B20 MnSi, -1.5% biaxial strain parallel to (001), zero out-of-plane strain by GGA-PBE (remark: doubtful) → E_strained − E_unstrained 9.135 meV per atom
BaTeF6 (Fdd2), +2% uniaxial deformation along [010], cell otherwise fixed by GGA-PBEsol → E_strained − E_unstrained 0.606 meV per atom, uniaxial stress (tension positive) 1.247 GPa
ordered Mg0.5Zn0.5S (Cm), +2.4% (001) biaxial strain by GGA-PBEsol → E_strained − E_unstrained 7.681 meV per atom, mean in-plane stress (negative in compression) 2.660 GPa
Ba2SnTiO6 (Amm2), +1% (001) biaxial strain by rigid-ion Morse (force field) (remark: doubtful) → E_strained − E_unstrained 2.697 meV per atom, mean in-plane stress (negative in compression) 3.154 GPa
Mn2AuIn (P4/mmm), +2% biaxial strain parallel to (110), zero out-of-plane strain by MACE-MPA-0 (machine-learned potential) → E_strained − E_unstrained 7.949 meV per atom, mean in-plane stress (negative in compression) 3.462 GPa
Si4Ge3C (P-43m), -1.5% (001) biaxial strain by PET-MAD-S 1.6 (machine-learned potential) → E_strained − E_unstrained 4.586 meV per atom, mean in-plane stress (negative in compression) -2.740 GPa
BaPbHf2O6 (P4/mmm), +1.6% biaxial strain in the (001) plane, other dimensions held by SevenNet-0 (machine-learned potential) → E_strained − E_unstrained 8.979 meV per atom, mean in-plane stress (negative in compression) 5.898 GPa
wurtzite InN (P6_3mc), -1% (10-10) biaxial strain by GGA-PBE → E_strained − E_unstrained 2.181 meV per atom, mean in-plane stress (negative in compression) -2.083 GPa
ordered Ge0.625Si0.375 (P3m1), uniaxially strained by -0.8% along [11-20] by GGA-PBEsol → E_strained − E_unstrained 0.640 meV per atom, uniaxial stress (tension positive) -1.155 GPa
In4TeSe2S (R3m), -2.25% biaxial strain in the (0001) plane, other dimensions held by MACE-MPA-0+D3(BJ) (machine-learned potential) → E_strained − E_unstrained 7.746 meV per atom, mean in-plane stress (negative in compression) -1.917 GPa
ordered ScIn0.5Ga0.5O3 (R3), -2.25% uniaxial deformation along [11-20], cell otherwise fixed by GGA-PBE → E_strained − E_unstrained 5.981 meV per atom, uniaxial stress (tension positive) -6.856 GPa
InSb-I, +3% (001) biaxial strain by revTPSS → E_strained − E_unstrained 9.094 meV per atom, mean in-plane stress (negative in compression) 1.512 GPa
L12 Pd3Sn (Pm-3m), +1% uniaxial strain along [111] by GGA-PBEsol → E_strained − E_unstrained 0.992 meV per atom, uniaxial stress (tension positive) 2.131 GPa
BiTeI, isolated sheet, biaxially strained in plane by +1% by GGA-PBEsol → E_strained − E_unstrained 1.001 meV per atom, mean in-plane 2D stress (positive = tensile) 0.348 N/m
Ti3Pt2NiGe3 (I-4m2), +1.2% (001) biaxial strain by PET-OMat-S (machine-learned potential) → E_strained − E_unstrained 2.898 meV per atom, mean in-plane stress (negative in compression) 2.263 GPa
Zn2AsBr (R3m), +2.25% uniaxial strain along [11-20], other dimensions held by r²SCAN → E_strained − E_unstrained 3.348 meV per atom, uniaxial stress (tension positive) 1.828 GPa
Ta2O5 (Cmmm), +1.5% uniaxial deformation along [010], cell otherwise fixed by SevenNet-0 (machine-learned potential) → E_strained − E_unstrained 3.522 meV per atom, uniaxial stress (tension positive) 5.172 GPa
FePtNi6 (Fm-3m), uniaxially strained by -3% along [111] by EAM (force field) → E_strained − E_unstrained 9.549 meV per atom, uniaxial stress (tension positive) -9.193 GPa
tetragonal PbTiO3 (P4mm), uniaxially strained by -0.75% along [110] by GGA-PBE → E_strained − E_unstrained 0.423 meV per atom, uniaxial stress (tension positive) -1.266 GPa
LiC (Immm), -1% biaxial strain in the (001) plane by GGA-PBE → E_strained − E_unstrained 0.922 meV per atom, mean in-plane stress (negative in compression) -1.271 GPa
Ga5AlP4As2 (P3m1), uniaxially strained by +0.8% along [11-20] by PET-OMat-S (machine-learned potential) → E_strained − E_unstrained 0.476 meV per atom, uniaxial stress (tension positive) 0.840 GPa
Cd2HgTe3 (C222), +1% (001) biaxial strain by Stillinger-Weber (force field) → E_strained − E_unstrained 1.202 meV per atom, mean in-plane stress (negative in compression) 0.564 GPa
ordered In0.5Ga0.5Se0.5Te0.5 (R3m), +2.4% (0001) biaxial strain by PET-OMat-S+D3(BJ) (machine-learned potential) → E_strained − E_unstrained 8.393 meV per atom, mean in-plane stress (negative in compression) 1.810 GPa
ordered ZnS0.5Se0.5 (R3m), +2.25% uniaxial deformation along [1-100], cell otherwise fixed by GGA-PBE → E_strained − E_unstrained 3.145 meV per atom, uniaxial stress (tension positive) 2.381 GPa
griceite (LiF), uniaxially strained by +1% along [001] by r²SCAN → E_strained − E_unstrained 0.017 meV per atom, uniaxial stress (tension positive) 1.152 GPa
CaLu2ZrCu4 (R-3m), uniaxially strained by +1.5% along [0001] by MACE-MPA-0 (machine-learned potential) → E_strained − E_unstrained 0.971 meV per atom, uniaxial stress (tension positive) 1.043 GPa
T2-MgAl2C2 (P-3m1), -1.6% biaxial strain in the (11-20) plane by LDA → E_strained − E_unstrained 5.930 meV per atom, mean in-plane stress (negative in compression) -5.359 GPa
ordered Sc0.5Ga0.5N (P4/mmm), +4.5% (001) biaxial strain by GGA-PBEsol → E_strained − E_unstrained 41.99 meV per atom, mean in-plane stress (negative in compression) 13.09 GPa
KInClBr (P4mm), -1% (100) biaxial strain by GGA-PBE → E_strained − E_unstrained 0.940 meV per atom, mean in-plane stress (negative in compression) -0.518 GPa
W2MoCrN4 (P-3m1), -2% uniaxial strain along [0001] by SevenNet-0 (machine-learned potential) → E_strained − E_unstrained 7.014 meV per atom, uniaxial stress (tension positive) -10.70 GPa
CsH2SbO4 (P2_1), -2.25% biaxial strain parallel to (001), zero out-of-plane strain by revPBE → E_strained − E_unstrained 2.550 meV per atom, mean in-plane stress (negative in compression) -0.989 GPa
zinc-blende InP (F-43m), +2.4% shear strain between [110] and [001] by r²SCAN → E_strained − E_unstrained 2.125 meV per atom, shearing stress (τ) 1.101 GPa